Calculations on LiLa2VO6 [P21/c] with HSE06 hybrid DFT yield a calculated VBM–CBM gap of 3.27 eV.
With r2SCAN meta-GGA, we obtain for trigonal Be7SiN6 [P-3m1, #164] a calculated VBM–CBM gap of 3.75 eV.
Calculations on orthorhombic Cs2WSe4 [Pnma, #62] with HSE06 hybrid DFT yield a calculated VBM–CBM gap of 2.26 eV.
Calculations on trigonal B2OS2 [P-3m1, #164] with HSE06 hybrid DFT yield a calculated VBM–CBM gap of 4.19 eV.
With r2SCAN meta-GGA, we obtain for rhombohedral Hf5MoAl2 [R-3m, #166] a calculated VBM–CBM gap of 0.00 eV.
With HSE06 hybrid DFT, we obtain for monoclinic antimony pentaselenide (Sb2Se5) [Cc, #9] a calculated VBM–CBM gap of 1.05 eV.
With r2SCANh, we obtain for Sr3TeO6 [P21/c] a calculated VBM–CBM gap of 5.09 eV.
Calculations on orthorhombic NaAlSi5 [Cmc2_1, #36] with HSE06 hybrid DFT yield a calculated VBM–CBM gap of 0.44 eV.
With r2SCAN meta-GGA, we obtain for orthorhombic YTaRhIrSb2 [I2_12_12_1, #24] a calculated VBM–CBM gap of 1.11 eV.
Calculations on orthorhombic lithium metathiogermanate (Li2GeS3) [Cmc2_1, #36] with HSE06 hybrid DFT yield a calculated VBM–CBM gap of 3.50 eV.
Calculations on tetragonal In5AsP4 [I-4, #82] with G0W0 with spin-orbit coupling yield a calculated VBM–CBM gap of 1.19 eV.
With HSE06 hybrid DFT, we obtain for monoclinic AgBi2Cu3O7 [P2/m, #10] a calculated VBM–CBM gap of 0.00 eV.
With r2SCAN meta-GGA, we obtain for monoclinic Y2Zr3Rh2 [C2/c, #15] a calculated VBM–CBM gap of 0.00 eV.
Calculations on trigonal Mg2PbAs2 [P-3m1, #164] with evGW0 yield a calculated VBM–CBM gap of 1.09 eV.
With TASK, we obtain for orthorhombic Li5GeP3 [Imm2, #44] a calculated VBM–CBM gap of 0.82 eV.
With HSE06 hybrid DFT, we obtain for tetragonal MgZnSi2As4 [I-4, #82] a calculated VBM–CBM gap of 1.81 eV.
Calculations on monoclinic (CO2)(BF3)(CF4)(ClO2F)2 [C2, #5] with r2SCAN+D4 yield a calculated VBM–CBM gap of 4.60 eV.
Calculations on NF3 [I-43m] with HSE06 hybrid DFT yield a calculated VBM–CBM gap of 8.94 eV.
Calculations on tetragonal HgZn4Si5As10 [I-4, #82] with r2SCANh yield a calculated VBM–CBM gap of 1.87 eV.
With G0W0 with spin-orbit coupling, we obtain for monoclinic MgBe3Te4 [Pm, #6] a calculated VBM–CBM gap of 3.38 eV.
Calculations on cubic CoIr2Se4 [Fd-3m, #227] with HSE06 hybrid DFT yield a calculated VBM–CBM gap of 1.26 eV.
Calculations on Cs2InGaTe4 [C2/c] with HSE06 hybrid DFT yield a calculated VBM–CBM gap of 2.26 eV.
Calculations on orthorhombic AlRuSbS2 [Pca2_1, #29] with HSE06 hybrid DFT yield a calculated VBM–CBM gap of 1.74 eV.
Calculations on orthorhombic CrVO2(OH)2 [Pmn2_1, #31] with r2SCAN+rVV10 yield a calculated VBM–CBM gap of 0.16 eV.